LAK ΔSCF on r2SCAN geometries predicts that a Ti atom (bonded to 1 F at 1.92 Å and 5 N at 2.08 to 2.17 Å; bonded to the added F; in the electrode's outer plane) at F on O's site (1.9 Å into the amorphous HfO2 from the electrode's outer plane) in a stack of amorphous HfO2 layer between (001)-oriented TiN electrodes with an additional 5.2 oxygen atoms per square nanometre (remark: atoms' shifts narrowly missed their lab check; one small model of the interface; the stack has a lower, rebuilt form) has a Ti 2p core-level shift relative to the same atom in the defect-free structure of 0.06 eV.
PBEsol ΔSCF on r2SCAN+rVV10 geometries predicts that a Hf atom (bonded to 4 Cl, and to F of the surface) of intact adsorbed HfCl4 on F-covered Si(100)-p(2×1) with all dimers doubly occupied (one F per dimer Si) (adsorption density 0.85 nm⁻²) (remark: not checked against measurements; at best metastable, as a reacted form is lower; less sure, as electrons probably drifted into a level that the hole pulls down; less sure for a transition metal in a compound) has a Hf 4f7/2 core-level shift with respect to Hf bound to 4 Cl atoms in gaseous HfCl4 of -0.98 eV.
harmonic transition-state theory on optB88-vdW//rev-vdW-DF2 predicts that cleavage of AlH(CH3)2Cl* into AlH(CH3)Cl* and CH3* on γ-TiAl(110) terminated by Al (remark: the same calculation in rev-vdW-DF2 missed its lab check on barriers; a bond is so stretched that an adsorbate may be little more than its pieces; a lower path, on which other bonds change too, may exist; further bonds break past the saddle) has a log10(k1/s⁻¹), forward step, T = 200 °C of 9.8, a log10(k1/s⁻¹), forward step, T = 300 °C of 10.4 and a log10(k1/s⁻¹), forward step, T = 400 °C of 10.7.
r2SCAN predicts that Si3N4 (P63/m) (β-Si3N4-type structure, in shear on (0001) along [-12-10], other stresses relaxed) (remark: this method missed its lab check) has a normalized ideal shear strength τ_max/G of 0.280.